Simulation summary

Q: What does harmonic transition-state theory on r2SCAN+rVV10//rev-vdW-DF2 give for the reaction CH4* → CH3* + H* on Rh(111) precovered with 4.0 CHC per nm² (1.01 nm² cell) (remark: the same calculation in rev-vdW-DF2 missed its lab check on clean surfaces' barriers; the surface itself rearranges; the layer rearranges into a lower form than its reference; the slab's lower magnetic state isn't used)?
A: The log10(k<sub>1</sub>/s⁻¹), forward step, T = 200 °C is 3.9, the log10(k<sub>1</sub>/s⁻¹), forward step, T = 300 °C is 5.0, the log10(k<sub>1</sub>/s⁻¹), forward step, T = 400 °C is 5.7, the log10 of the backward rate constant in site⁻¹ s⁻¹ at 300 °C and unit coverages is 7.6 and the common logarithm of the reaction probability per surface collision from the gas phase at 300 °C, layer blocking not included is -5.5.

Q: What does harmonic transition-state theory on RPBE//rev-vdW-DF2 give for the reaction MoH2Cp2* → MoHCp2* + H* on Mo(110) precovered with 4.6 NH per nm² (1.75 nm² cell) (remark: may be too fast, as any rise to the separated fragments isn't counted)?
A: The log10(k<sub>1</sub>/s⁻¹), forward step, T = 200 °C is 10.4, the log10(k<sub>1</sub>/s⁻¹), forward step, T = 300 °C is 10.9, the log10(k<sub>1</sub>/s⁻¹), forward step, T = 400 °C is 11.3 and the common logarithm of the reaction probability per surface collision from the gas phase at 300 °C, layer blocking not included is 0.0.

Q: What does harmonic transition-state theory on rev-vdW-DF2 give for CHCHCHC(a) → CHCHC(a) + CH(a) on oxygen-precovered ruthenium (0001) at 11.8 O nm⁻² (1.02 nm² cell) (remark: this method missed its lab check on clean surfaces' barriers)?
A: The log10(k<sub>1</sub>/s⁻¹), forward step, T = 200 °C is 3.0, the log10(k<sub>1</sub>/s⁻¹), forward step, T = 300 °C is 4.7 and the log10(k<sub>1</sub>/s⁻¹), forward step, T = 400 °C is 6.0.

Q: What does harmonic transition-state theory on r2SCAN+rVV10//rev-vdW-DF2 give for CH<sub>3</sub>CH(CH<sub>3</sub>)CH<sub>3</sub>* -> CH<sub>3</sub>CH(CH<sub>2</sub>)CH<sub>3</sub>* + H* on γ-TiAl(110) with Al termination (remark: the same calculation in rev-vdW-DF2 missed its lab check on barriers; the slab's lower magnetic state isn't used)?
A: The log10(k<sub>1</sub>/s⁻¹), forward step, T = 200 °C is -3.2, the log10(k<sub>1</sub>/s⁻¹), forward step, T = 300 °C is -0.6, the log10(k<sub>1</sub>/s⁻¹), forward step, T = 400 °C is 1.3 and the log10 of the reactive uptake coefficient per gas-surface collision at T = 300 °C is -13.1.

Q: What does harmonic transition-state theory on optB88-vdW//rev-vdW-DF2 give for the dissociation of adsorbed C<sub>2</sub>H<sub>5</sub> into adsorbed C<sub>2</sub>H<sub>4</sub> and H on Mo/N-terminated β-Mo<sub>2</sub>N(001) (remark: the same calculation in rev-vdW-DF2 missed its lab check on barriers)?
A: The log10(k<sub>1</sub>/s⁻¹), forward step, T = 200 °C is 8.9, the log10(k<sub>1</sub>/s⁻¹), forward step, T = 300 °C is 9.6, the log10(k<sub>1</sub>/s⁻¹), forward step, T = 400 °C is 10.1 and the log10 of the backward rate constant in site⁻¹ s⁻¹ at 300 °C and unit coverages is 5.7.

Task: estimate the harmonic transition-state theory on rev-vdW-DF2 result for C<sub>2</sub>H<sub>5</sub>* → C<sub>2</sub>H<sub>4</sub>* + H* on Al/Ir-terminated IrAl(110) (remark: this method missed its lab check on barriers).
Answer: log10(k<sub>1</sub>/s⁻¹), forward step, T = 200 °C 7.5, log10(k<sub>1</sub>/s⁻¹), forward step, T = 300 °C 8.3, log10(k<sub>1</sub>/s⁻¹), forward step, T = 400 °C 8.9 and log10 of the backward rate constant in site⁻¹ s⁻¹ at 300 °C and unit coverages 2.0

Task: estimate the harmonic transition-state theory on rev-vdW-DF2 result for SiHI* → SiH* + I* on Ni/Si-terminated NiSi(111) (remark: this method missed its lab check on barriers).
Answer: log10(k<sub>1</sub>/s⁻¹), forward step, T = 200 °C 9.3, log10(k<sub>1</sub>/s⁻¹), forward step, T = 300 °C 9.9, log10(k<sub>1</sub>/s⁻¹), forward step, T = 400 °C 10.3 and log10 of the backward rate constant in site⁻¹ s⁻¹ at 300 °C and unit coverages 1.8

Task: estimate the harmonic transition-state theory on r2SCAN+rVV10//rev-vdW-DF2 result for the surface reaction ScBr* → Sc* + Br* on the Al/Sc-terminated Al<sub>3</sub>Sc(111) surface (remark: the same calculation in rev-vdW-DF2 missed its lab check on barriers).
Answer: log10(k<sub>1</sub>/s⁻¹), forward step, T = 200 °C 0.3, log10(k<sub>1</sub>/s⁻¹), forward step, T = 300 °C 2.4, log10(k<sub>1</sub>/s⁻¹), forward step, T = 400 °C 3.9 and log10 of the backward rate constant in site⁻¹ s⁻¹ at 300 °C and unit coverages 11.3

Task: estimate the harmonic transition-state theory on r2SCAN+rVV10//rev-vdW-DF2 result for surface decomposition of CH<sub>2</sub>CH* to C<sub>2</sub>H<sub>2</sub>* + H* on the Si termination of NbSi<sub>2</sub>(10-12) (remark: the same calculation in rev-vdW-DF2 missed its lab check on barriers; the barrier may be far too high, as the path may not begin at the reactant's lowest pose).
Answer: log10(k<sub>1</sub>/s⁻¹), forward step, T = 200 °C 5.6, log10(k<sub>1</sub>/s⁻¹), forward step, T = 300 °C 6.8, log10(k<sub>1</sub>/s⁻¹), forward step, T = 400 °C 7.7 and log10 of the backward rate constant in site⁻¹ s⁻¹ at 300 °C and unit coverages 4.9

Q: What does harmonic transition-state theory on optB88-vdW//rev-vdW-DF2 give for the dissociation of adsorbed HCN into adsorbed CH and N on C-precovered Ir(111) (3.9 C atoms per nm²) (1.03 nm² cell) (remark: the same calculation in rev-vdW-DF2 missed its lab check on clean surfaces' barriers; the barrier may be too high, as the path starts above the reactants' lowest state; the layer rearranges into a higher form than its reference, and a lower one may exist; the search may have missed a lower arrangement of the layer)?
A: The log10(k<sub>1</sub>/s⁻¹), forward step, T = 200 °C is -5.2, the log10(k<sub>1</sub>/s⁻¹), forward step, T = 300 °C is -2.3, the log10(k<sub>1</sub>/s⁻¹), forward step, T = 400 °C is -0.2, the log10 of the backward rate constant in site⁻¹ s⁻¹ at 300 °C and unit coverages is -2.0 and the common logarithm of the reaction probability per surface collision from the gas phase at 300 °C, layer blocking not included is -9.6.

Task: estimate the harmonic transition-state theory on rev-vdW-DF2 result for the reaction Cu(CH3N(CH3)CH2CH(CH2)O)(dmap)* → Cu(dmap)* + CH3N(CH3)CH2CH(CH2)O* on Al-terminated θ-CuAl2(001) (dmap: 1-dimethylamino-2-propoxide) (remark: this method missed its lab check on barriers; a bond is so stretched that an adsorbate may be little more than its pieces; the barrier may be too low, as DFT didn't follow the whole path).
Answer: log10(k<sub>1</sub>/s⁻¹), forward step, T = 200 °C 11.1, log10(k<sub>1</sub>/s⁻¹), forward step, T = 300 °C 11.4 and log10(k<sub>1</sub>/s⁻¹), forward step, T = 400 °C 11.5

Task: estimate the harmonic transition-state theory on r2SCAN+rVV10//rev-vdW-DF2 result for the CHCHCCCH* → CHCCCH* + CH* step on the Si-terminated IrSi(011) surface, indexed with b < a < c (remark: the same calculation in rev-vdW-DF2 missed its lab check on barriers).
Answer: log10(k<sub>1</sub>/s⁻¹), forward step, T = 200 °C -6.1, log10(k<sub>1</sub>/s⁻¹), forward step, T = 300 °C -2.8, log10(k<sub>1</sub>/s⁻¹), forward step, T = 400 °C -0.5 and log10 of the backward rate constant in site⁻¹ s⁻¹ at 300 °C and unit coverages 9.2